## Y$_{5}$Si$_{4}$ (space group #14)
r2SCAN results
mean atoms-in-molecules (AIM) charge on Y: 1.56 e
mean atoms-in-molecules (AIM) charge on Si: -1.95 e

## KHg(CN)2I (space group Cmcm)
r2SCAN+rVV10 results
mean atoms-in-molecules (AIM) charge on K: 0.89 e
mean atoms-in-molecules (AIM) charge on Hg: 0.74 e
mean atoms-in-molecules (AIM) charge on C: 0.86 e
mean atoms-in-molecules (AIM) charge on N: -1.38 e
mean atoms-in-molecules (AIM) charge on I: -0.58 e